Computed values

Calculations on orthorhombic SrLa<sub>2</sub>H<sub>8</sub> (Immm) with r²SCAN yield a splitting of the top two valence bands of 1.07 eV.

With r²SCAN, we obtain for Sr2AcGaO5 (I4/mcm) a splitting of the top two valence bands of 0.00 eV.

Calculations on triclinic C<sub>10</sub>H<sub>18</sub>N<sub>4</sub>O<sub>6</sub> (P-1) with r2SCAN+rVV10 yield a splitting of the top two valence bands of 0.16 eV.

With r2SCAN+rVV10, we obtain for monoclinic C<sub>9</sub>H<sub>11</sub>N<sub>3</sub>O<sub>2</sub> (Cc) a splitting of the top two valence bands of 0.00 eV.

Calculations on tetragonal RbNaO (P4/nmm) with r²SCAN yield a splitting of the top two valence bands of 0.00 eV.

Calculations on monoclinic NaCuMgSe<sub>2</sub> (P2/c) with r²SCAN yield a splitting of the top two valence bands of 0.17 eV.

With r²SCAN, we obtain for tetragonal PrCdSbO (P4/nmm) a splitting of the top two valence bands of 0.00 eV.

With r2SCAN+rVV10, we obtain for orthorhombic BaCaZnP<sub>2</sub> (Cmc2<sub>1</sub>) a splitting of the top two valence bands of 0.01 eV.